Simulation summary

orthorhombic NbAl3O6 in Cmcm, spin polarisation off / r2SCAN / volume: 9.9 Å³ per atom
triclinic Mo2CoF12 in P-1 / r2SCAN+U+rVV10 / shear modulus: 14 GPa / Young's modulus: 36 GPa
orthorhombic TiHf3N5 in Cmc2_1 / r2SCAN / density: 10.60 g/cm³ / energy above competing phases: 40 meV/atom / cohesive energy: 7.15 eV/atom / states at Fermi level: 0.13 per eV per atom
monoclinic CrS2 in C2/m / r2SCAN+rVV10 / volume: 17.6 Å³ per atom